Crystal, Case, Method, Remark, q_Bader of the reacting N atom at the transition state [e], q_Bader of the reacting H atom at the transition state [e], q_Bader of the reacting Ru atom at the transition state [e], q_Bader of the reacting C atom at the transition state [e]
amorphous Si₃N₄ surface with 4.3 NH₂ nm⁻² and 4.3 NH nm⁻², "reaction N-H* + Ru(tmm)(CO)3 → N-Ru(CO)3(tmm·H)* (Ru(tmm)(CO)3 = tricarbonyl(trimethylenemethane)ruthenium) at a full inhibitor layer of acetylacetone (enol) (bound by Hacac + NH2* → C5H7O2* + NH3; 3.4 per nm²), less one molecule per cell,, A = 1.16 nm² per cell", r2SCAN+rVV10, one patch of a glass that a learned potential made; the slab has a lower form, -1.52, 0.37, 0.97, -0.18